DFT results

1. MnHg3Se4 (P-43m), +0.5% biaxial strain in the (111) plane: MACE-MPA-0 (machine-learned potential) strain energy 0.317 meV per atom, mean biaxial stress (tension positive) 0.345 GPa